β-Ga₂O₃ in C2/m, monoclinic, Li_{Ga}-Hf_{Ga} associate, lowest-energy configuration for each charge state
functional: HSE06
remark: the supercell may bias an open shell's anisotropy; not checked against measurements
defect level E(0/-1) − Ev, hydrostatic strain with ΔV/V₀ = -1.5%: 1.151 eV
defect level E(0/-1) − Ev, hydrostatic strain with ΔV/V₀ = +1.5%: 1.156 eV
thermodynamic transition level ε(0/-1) relative to the valence band maximum under -2% biaxial strain in the (001) plane: 1.129 eV
thermodynamic transition level ε(0/-1) relative to the valence band maximum under +2% biaxial strain in the (001) plane: 1.060 eV
Fermi level above EV at which the stable charge state changes between 0 and -1, at -1% strain under uniaxial stress along [100]: 1.148 eV
Fermi level above EV at which the stable charge state changes between 0 and -1, at +1% strain under uniaxial stress along [100]: 1.155 eV

cubic BAs in F-43m, no. 216, substitutional Cu on the B site, ground-state configuration in each charge state
functional: HSE06
remark: the spin is unsure; not checked against measurements
defect level E(0/-1) − Ev, hydrostatic strain with ΔV/V₀ = -1.5%: 0.436 eV
defect level E(0/-1) − Ev, hydrostatic strain with ΔV/V₀ = +1.5%: 0.437 eV
(0/-1) transition level above the valence band maximum under -2% biaxial (001) in-plane strain, for the lowest-energy orientation: 0.424 eV
(0/-1) transition level above the valence band maximum under +2% biaxial (001) in-plane strain, for the lowest-energy orientation: 0.174 eV
(0/-1) charge transition level above the VBM at +1% strain under uniaxial stress along [110], most favorable defect orientation: 0.416 eV